Simulation summary

Compound & System & Method & Product-state bond length of the newly formed Ga–As bond [Å] & Product-state bond length of the newly formed Cl–As bond [Å] \\
\hline
clean GaAs(111)B(2×2) slab & reaction GaCl3(g) → GaCl2* + Cl* (dissociative adsorption) at two atoms of one trimer (bare As and bare As), slab model with a 1.66 nm² lateral cell & r²SCAN+rVV10 & 2.44 & 2.21 \\